First-principles data

CoFe$_{3}$N$_{4}$ (P$\bar{4}$3m, No. 215) by PBEsol+DMFT => largest persistent d-electron local moment in the paramagnet 0.254 Bohr magnetons, largest unscreened (instantaneous) d-shell local moment 1.835 Bohr magnetons, mass enhancement factor 1.409
Al$_{2}$S$_{2}$Se (C2/m, No. 12), atomically thin sheet, 1 layer thick by HISS (remark: doubtful) => harmonic mean of the directional hole effective masses 0.403 m_e
AlWO$_{4}$ (C2/m, No. 12), Re dopant on an Al site, 1 out of 8 by DD-RSH-CAM (remark: doubtful) => total spin magnetic moment of the cell 2 Bohr magnetons
WMo2S5Te (Cm), sheet, 3 layers by r2SCAN+D3(BJ) (remark: doubtful) => E$_{vac}$ − E$_{CBM}$ 3.73 eV
Cu$_{3}$NiPt (Imm2, No. 44), (1 1 0) facet, t$_{film}$ = 8.4 Å by HSE06 (remark: doubtful: it includes the strain energy of another functional's geometry) => surface formation energy 1.40 J/m²
GeAs$_{2}$Te$_{4}$ (R$\bar{3}$m, No. 166), atomically thin sheet, 2 ML by rVV10 => E$_{vac}$ − E$_{CBM}$ 4.45 eV
PtSrSb (P$\bar{6}$m2, No. 187), neutral missing Sb atom, relative to the pure elements, supercell of 24 atoms by LDA (remark: doubtful: it includes the strain energy of another functional's geometry) => E$_{form}$ 3.37 eV
Na3LiBe4Sb4 (I4mm) by MGGAC => harmonic mean of the directional hole effective masses 0.311 m_e
silver(III) fluoride (AgF$_{3}$) (Im$\bar{3}$, No. 204), neutral O interstitial, simulation box of 32 atoms by r2SCAN => mean density of states in a window of roughly ±0.4 eV centred on E$_{F}$ 0.268 states/eV per atom
Y$_{2}$SbO$_{2}$ (Fmmm, No. 69) by r2SCAN => mean atomic volume 19.6 Å³ per atom
Pt$_{2}$Ag$_{6}$Ta (Immm, No. 71) by EAM (force field) => θ$_{D}$ from the mean sound velocity 202.7 K
SnCo$_{2}$La$_{5}$ (Fmmm, No. 69) by PBEsol => mean density of states in a window of roughly ±0.4 eV centred on E$_{F}$ 1.013 states/eV per atom
SnCoY (Pnma, No. 62), (1 0 0) facet, t$_{film}$ = 3.6 Å by r2SCAN => E$_{vac}$ − E$_{CBM}$ 3.37 eV
AlCu$_{2}$Co$_{2}$ (I4/mmm, No. 139), (0 0 1) facet, t$_{film}$ = 14.2 Å by SevenNet-l3i5 (machine-learned potential) => surface formation energy 1.05 J/m²
Rh$_{3}$Ti$_{5}$ (P6$_{3}$/mcm, No. 193) by r2SCAN => mean density of states in a window of roughly ±0.4 eV centred on E$_{F}$ 1.086 states/eV per atom
TaWV2S8 (Pmm2), Al substituting for V (site 1 of 2), 1 in 4 by LDA => mean density of states in a window of roughly ±0.4 eV centred on E$_{F}$ 0.572 states/eV per atom, highest spin moment of any atom 0.000 Bohr magnetons